| compound | system | method | remark | net spin on the atom (in its Voronoi cell) [electrons] | net s spin on the atom (in its PAW sphere) [electrons] | net p spin on the atom (in its PAW sphere) [electrons] | net d spin on the atom (in its PAW sphere) [electrons] |
|---|---|---|---|---|---|---|---|
| monoclinic HfO$_{2}$ | Al-for-Hf substitution adjacent to a Cu interstitial defect ($\mathrm{Al_{Hf}}$–$\mathrm{Cu_{i}}$), charge -1, spin 1/2, about C1 symmetry, nucleus: Hf with 7 O at 2.08 to 2.28 Å and 1 Cu at 2.60 Å, 2.6 Å from the atom with the most spin | hybrid DFT (HSE06) | this charge is never the stable one | 0.158 | 0.002 | 0.004 | 0.139 |